We ran GGA-PBEsol on Ga$_{2}$In$_{2}$As$_{3}$P at a strain of +1.4% and found that its energy above the binaries is 36.4 meV per atom.

When Zn3Sb4O6F6 in I-43m is calculated with r²SCAN, the formation energy is -1.98 eV per atom.